LuO3V perovskite by r²SCAN+DMFT at 600 K, paramagnetic -> largest instantaneous local moment along one axis by DMFT 2.12 μB, paramagnet's largest lasting local moment along one axis by DMFT 1.92 μB, gap of the paramagnet by DMFT 1.3 eV
LiNbO3-type manganese metatitanate by r²SCAN+DMFT at 600 K, paramagnetic -> largest instantaneous local moment along one axis by DMFT 4.84 μB, paramagnet's largest lasting local moment along one axis by DMFT 4.82 μB